crystal  symmetry  method  energy of the cheapest swap of two unlike atoms [eV]
MnAuSn  #216  r2SCAN  1.61